Calculations on the elementary step WO₂(CH₃)Cl* + H* → WO₂Cl* + CH₄* on W(110) with rev-vdW-DF2 (remark: the saddle is only one stage's, and another may be higher; DFT didn't follow the whole path) yield a stretched W-C bond length in the TS geometry (bond breaking) of 2.29 Å, a C–H distance in the transition state, forming bond of 1.47 Å, an imaginary frequency of the transition state (magnitude, rigid slab) of 973 cm^-1, a Bader charge on the adsorbate in the transition state (net) of -1.87 e and a ZPE correction to the forward barrier of -0.01 eV.